YbLu2Po4 (P2/m) was studied in r2SCAN+rVV10, where its electronic DOS at the Fermi energy equals 0.18 per eV per atom. Within r2SCAN+rVV10, RhRuSb6 (C2/m, monoclinic) is found to have an electronic DOS at the Fermi energy of 0.43 per eV per atom. InRuY2 (P4/mmm, tetragonal) was studied in r2SCAN, where its electronic DOS at the Fermi energy equals 0.40 per eV per atom. Ni2Pt (I41/amd, tetragonal) was studied in r2SCAN, where its electronic DOS at the Fermi energy equals 1.20 per eV per atom. Within r2SCAN, Np2P2U3 (C2/m, monoclinic) is found to have an electronic DOS at the Fermi energy of 0.81 per eV per atom. Within r2SCAN, Y6AlS4 (Cmcm) is found to have an electronic DOS at the Fermi energy of 0.49 per eV per atom. Within r2SCAN, GaMnZr2 (P4/mmm, tetragonal) is found to have an electronic DOS at the Fermi energy of 0.55 per eV per atom. Within r2SCAN, Tb2Rh3Ge5 (Ibam) is found to have an electronic DOS at the Fermi energy of 0.46 per eV per atom. Within r2SCAN+rVV10, HfSb4Y3 (P2/c, monoclinic) is found to have an electronic DOS at the Fermi energy of 0.27 per eV per atom. Within r2SCAN, AgNRhSr2 (P4/mmm, tetragonal) is found to have an electronic DOS at the Fermi energy of 0.40 per eV per atom. Within r2SCAN, YNiZn4 (P-6m2) is found to have an electronic DOS at the Fermi energy of 0.51 per eV per atom. Within r2SCAN, Pd4Ag2Au3 (C2/m) is found to have an electronic DOS at the Fermi energy of 0.41 per eV per atom. Within r2SCAN, Mg3Pt5 (Pbam) is found to have an electronic DOS at the Fermi energy of 0.48 per eV per atom. Within r2SCAN, Au2Nb3Ti3 (R32, rhombohedral) is found to have an electronic DOS at the Fermi energy of 0.54 per eV per atom. Within r2SCAN, Sc3Ni8Pt (R3m) is found to have an electronic DOS at the Fermi energy of 0.69 per eV per atom. CoIrPtTi (Pmmm, orthorhombic) was studied in r2SCAN, where its electronic DOS at the Fermi energy equals 0.40 per eV per atom. Cu5O13P3 (P21/m, monoclinic) was studied in r2SCAN, where its electronic DOS at the Fermi energy equals 0.15 per eV per atom. Within r2SCAN, In3Mg12Pd (P4/mmm, tetragonal) is found to have an electronic DOS at the Fermi energy of 0.38 per eV per atom. Within r2SCAN, CoGeIrZn (F-43m, cubic) is found to have an electronic DOS at the Fermi energy of 0.28 per eV per atom. NiSe4Zr2 (C2/m, monoclinic) was studied in r2SCAN, where its electronic DOS at the Fermi energy equals 0.27 per eV per atom. Within r2SCAN, AsLaPt (P63/mmc, hexagonal) is found to have an electronic DOS at the Fermi energy of 0.21 per eV per atom. YSc2Zn (Immm) was studied in r2SCAN, where its electronic DOS at the Fermi energy equals 1.06 per eV per atom. LaPd6Sb4 (P-6m2, hexagonal) was studied in r2SCAN, where its electronic DOS at the Fermi energy equals 0.35 per eV per atom. Nb3Zr (Immm, orthorhombic) was studied in r2SCAN, where its electronic DOS at the Fermi energy equals 1.52 per eV per atom. Within r2SCAN, Au4HfMg (C2/m, monoclinic) is found to have an electronic DOS at the Fermi energy of 0.30 per eV per atom. Within r2SCAN, Ni14PdPt (Amm2, orthorhombic) is found to have an electronic DOS at the Fermi energy of 0.88 per eV per atom. Within r2SCAN, CuAuTeSe3 (P21/m) is found to have an electronic DOS at the Fermi energy of 0.017 per eV per atom. CuNi2Pt2 (Immm, orthorhombic) was studied in r2SCAN, where its electronic DOS at the Fermi energy equals 0.82 per eV per atom. Within r2SCAN, Y4Rh2Pd (R-3m) is found to have an electronic DOS at the Fermi energy of 0.46 per eV per atom. Ag2InSr (P63/mmc, hexagonal) was studied in r2SCAN, where its electronic DOS at the Fermi energy equals 0.43 per eV per atom. BaGe2Ru (P21/m, monoclinic) was studied in r2SCAN, where its electronic DOS at the Fermi energy equals 0.51 per eV per atom. Within r2SCAN, CoIr2Rh9 (P4/mmm, tetragonal) is found to have an electronic DOS at the Fermi energy of 0.99 per eV per atom.